Calculated properties

Crystal  Space group  System  Theory  Remark  Surface energy [J m-2]  observed
tantalum titanium carbide Ta2TiC3  Immm, no. 71  (001) surface plane, 18.7 Å thick layer  DFT (r2SCAN)  -  3.8  -
rock-salt muriate of potash  Fm-3m, no. 225  (001) surface plane, 15.6 Å thick layer  MACE-MPA-0+D3(BJ) (machine-learned potential)  -  0.2  surface energy 0.11 J/m² (single crystal, (001) face, 298 K, in air, cleavage)
TiNb3Ru6Al2 intermetallic  P-3m1, no. 164  (10-10) surface plane, 3.8 Å thick layer  DFT (r2SCAN)  doubtful: it includes the strain energy of another functional's geometry  2.9  -
Al3Zn  Pm-3m  (111) surface, 11.6 Å film  DFT (PBEsol)  doubtful: it includes the strain energy of another functional's geometry  0.9  -
RuO2  Pa-3  (110) surface, 5.1 Å film  DFT (PBEsol)  -  1.9  -
SnPbSeTe  R3m, no. 160  (11-20) surface plane, 8.9 Å thick layer  DFT (PBE)  -  0.2  -
monoclinic hafnium dioxide  P2_1/c, no. 14  (001) surface plane, 10.5 Å thick layer  SCAN  doubtful: it includes the strain energy of another functional's geometry  1.7  -
iridium cobalt cadmium silicide IrCoCdSi  P4mm, no. 99  (110) surface plane, 6.0 Å thick layer  PET-OMat-S (machine-learned potential)  -  1.5  -